CoMn₂Mo (space group Fm3̄m, #225), neutral cobalt on the manganese site (Co_Mn), 32-atom cell, from the pure elements by BEEF-vdW (remark: doubtful: it includes the strain energy of another functional's geometry) -> formation energy 0.51 eV
Sn₃Ge₄S₃Te₄ (space group Cm, #8), neutral vacant germanium site (Va_Ge) (site 1 of 4), 42-atom cell by DFT-HSE06 -> calculated widest gap near the Fermi level 0.286 eV, calculated gap between filled and empty levels 0.000 eV
Ni₂Mn (space group I4₁/amd, #141), (0 0 1) slab, 10.8 Å film by DFT-PBEsol -> mean distance to the nearest neighbour 2.446 Å, distance between the film's outermost nuclei 8.976 Å, shortest distance between two atoms 2.422 Å
Au₄Pd₂Ca (space group I4/mmm, #139) by r2SCAN+SOC -> density of states within about 0.4 eV of the Fermi level 0.351 states/eV per atom
ZnPd₂Y₃ (space group P3̄m1, #164), (101̄0) slab, 4.3 Å film by DFT-HSE06 (remark: doubtful: it includes the strain energy of another functional's geometry) -> surface energy 1.15 J/m²
Cr3Si-type PtNb₃, lithium substituting for niobium (Li_Nb), 1 in 24 by DFT-r2SCAN -> density of states within about 0.4 eV of the Fermi level 0.901 states/eV per atom
Hg₂Ca₃As₄ (space group C2/m, #12) by DFT-HSE06 -> volume 24.2 Å³ per atom
AlAgAu₂ (space group P4/mmm, #123) by DFT-HSE06 -> calculated band gap 0.00 eV
SnPt2S2Se4 (space group C2/m), sheet, 1 layer by r2SCAN+D3(BJ) -> ionization energy 6.19 eV
inverse perovskite InTi₃N by optB88-vdW -> calculated gap between filled and empty levels 0.000 eV
Y₃NdS₆ (space group P2₁/m, #11), (0 1 0) slab, 3.9 Å film by DFT-PBEsol -> surface energy 0.55 J/m²
RbNaTeBr6 (space group P312), neutral Rb interstitial, 27-atom cell, from the pure elements by LAK (remark: doubtful: it includes the strain energy of another functional's geometry) -> formation energy -2.15 eV
Cu6Pd2Sn3 (space group C2/m) by PET-OMat-S (machine-learned potential) -> volume 15.3 Å³ per atom
wurtzite CdS (space group P63mc), Ti substituting for Cd, 25% Ti by CAM-B3LYP (remark: doubtful) -> calculated widest gap near the Fermi level 3.536 eV, calculated gap between filled and empty levels 3.536 eV; vs observed: undoped CdS (wurtzite, P63mc): band gap = 2.42 eV (at Γ)
SnGaAu₃ (space group P2₁/m, #11), (0 1 0) slab, 4.2 Å film by HSE12s+SOC (remark: doubtful: it includes the strain energy of another functional's geometry) -> surface energy 0.63 J/m²
In₂MgSe₄ (space group I4̄, #82), mercury substituting for indium (Hg_In) (site 1 of 2), 1 in 10 by LAK -> net spin moment of the cell 1 μB, largest spin moment on one atom 0.108 μB
W₅Ta₄ (space group P3̄m1, #164), (101̄0) slab, 11.7 Å film by DFT-r2SCAN -> work function 4.15 eV
Sc2S3 (space group Fddd), (001) surface, 5.5 Å film by DFT-HSE06 -> mean distance to the nearest neighbour 2.473 Å, distance between the film's outermost nuclei 3.608 Å, shortest distance between two atoms 2.432 Å
Zn₃Be₂SSe₄ (space group Cm, #8), (0 1 0) slab, 7.6 Å film by DFT-r2SCAN -> ionization energy 6.15 eV
Sc2InN3 (space group Pmmm), neutral N interstitial, 24-atom cell by DFT-PBEsol (remark: doubtful: the moment doesn't fit the electron count, so bands are partly filled on this k-mesh) -> net spin moment of the cell 0.794 μB, largest spin moment on one atom 0.133 μB
CoV₈ (space group I4/mmm, #139), (1 1 0) slab, 12.3 Å film by DFT-r2SCAN -> density of states within about 0.2 eV of the Fermi level 1.087 states/eV per atom
Ti4Al3 (space group P63/m) by PET-MAD-S 1.6 (machine-learned potential) -> lowest optical phonon at the zone centre (negative if imaginary) 132.3 cm⁻¹
AlRu₂Ta₃ (space group P4/mmm, #123), neutral vacant aluminum site (Va_Al), 24-atom cell, from the pure elements by DFT-PBEsol -> formation energy 2.99 eV
wurtzite MgSe (space group P63mc), Sb substituting for Se, 1 in 24 by DFT-HSE06 (remark: doubtful: it includes the strain energy of another functional's geometry) -> substitution energy 3.62 eV